formula; symmetry; method; result
V2MoCo; P4/mmm, tetragonal; DFT-r2SCAN; "main component V_zz of the EFG tensor at V 1.20 ×10²¹ V/m²; η_Q(V) 0.04; modulus of the vanadium nuclear quadrupole coupling e²Qq/h 1.51 MHz; highest nuclear quadrupole resonance frequency of vanadium 0.324 MHz; main component V_zz of the EFG tensor at Mo -5.80 ×10²¹ V/m²; η_Q(Mo) 0.00"
La3Rh3Ga8; Immm, orthorhombic; DFT-r2SCAN; "⟨q_Bader⟩(La) 1.45 e; ⟨q_Bader⟩(Rh) -0.88 e; ⟨q_Bader⟩(Ga) -0.21 e"
C13H14O3; P-1, triclinic; r2SCAN + SOC; "spin-orbit-induced spin splitting in the valence band 0.00 meV; valence-band spin-splitting coefficient α 0.00 eV Å; conduction band spin-splitting energy 0.00 meV; spin-splitting coefficient α for conduction electrons 0.00 eV Å"
Ba2Pd4Ge3Bi; P-4m2, tetragonal; DFT-r2SCAN; mean atomic volume 22.4 Å³ per atom